Simulation summary

Within r²SCAN on r²SCAN+rVV10 geometries, a surface Mo atom (bonded to 10 Mo, and to N of the adsorbate; 0.1 Å above the adsorbate-free surface's top heavy atom) beside intact adsorbed SiMe3(NEt2) on clean Mo(110) (coverage 0.89 per nm²) is found to have a Bader charge on Mo in the ground state of 0.12 e and a q_Bader(Mo) with the core hole (hole charge included) of -0.30 e.